Calculated properties

cubic Ba2AgNbO6 in Fm-3m was studied in HSE06, where its heat of formation equals -2.14 eV atom⁻¹.
Within r²SCAN+U, MnFe3In4O12 in P-6m2 is found to have a heat of formation of -1.85 eV atom⁻¹.
rhombohedral Ga2GeSb in R3m (no spin) was studied in r²SCAN+rVV10, where its heat of formation equals -0.04 eV atom⁻¹.
Within r²SCAN+U, rhombohedral MgZn4Fe2O8 in R3m is found to have a heat of formation of -1.78 eV atom⁻¹.